First-principles data

ωB97M-V//ωB97X-D3(BJ) predicts that O loss from ReO$_{3}$⁺ to give ReO$_{2}$⁺ in the gas phase (remark: not checked against measurements; a ground state's spin is unsure) has a ΔE$_{diss}$(0 K) of 4.96 eV.